Calculated properties

## NiAuSn3 in P21/c, (001) surface, 8.4 Å film
DFT-PBEsol results
workfunction: 4.3 eV

## Mg3ZnHf4N8 in C2
DFT-PBEsol results
remark: doubtful: it relaxed to a cell whose proportions differ from the given one's by over 8%
reciprocal of the direction-averaged inverse hole effective mass: 1.546 m_0
median energy of optical transitions: 6.113 eV
formation energy referenced to the I-42d phases of ZnHfN₂ and MgHfN₂: 1.039 meV/atom

## Rh2O3(II)-type aluminum(III) oxide, Ge-for-O substitution (site 1 of 2), 1 out of 24
DFT-HSE06 results
a-axis lattice constant: 6.906 Å
lattice parameter b: 4.907 Å
length of lattice vector c: 5.369 Å
average nearest-neighbor distance at the 4-coordinate dopant site: 2.291 Å
per-atom volume change ΔV/V_0: 9.932 %

## Cs₂KMoBr₄Cl₂ in I4/mmm, tetragonal
DFT-HSE06 results
enthalpy of formation: -1.6 eV atom⁻¹